Calculated properties

Within PBEsol on HSE06 geometries, a carbon interstitial in GaAs (charge +1, spin 1/2, about C2v symmetry, nucleus: As with 4 Ga at 2.43 to 2.46 Å, 5.55 Å from the atom with the most spin, mean of 4 alike) (remark: the isotropic part lacks core polarization; in a test radical the isotropic part was over 25% off the all-electron value) is found to have a ⁷⁵As isotropic hyperfine coupling constant a_iso of 22.8 MHz and a ⁷⁵As dipolar hyperfine coupling A_dip (A∥ = A_iso + 2A_dip) of 4.83 MHz.
A pair made of a substitutional arsenic impurity at the silicon site and a substitutional germanium impurity at the silicon site in alpha-quartz SiO2 (No. 154) (charge 0, spin 1/2, about C1 symmetry, nucleus: As with 4 O at 1.73 to 1.86 Å, part of the defect and with the most spin) was studied in DD-PBE0 on HSE06 geometries (remark: this charge is never the stable one; the isotropic part lacks core polarization), where its ⁷⁵As isotropic hyperfine coupling constant a_iso equals 3972 MHz and its ⁷⁵As dipolar hyperfine coupling A_dip (A∥ = A_iso + 2A_dip) equals 91.0 MHz.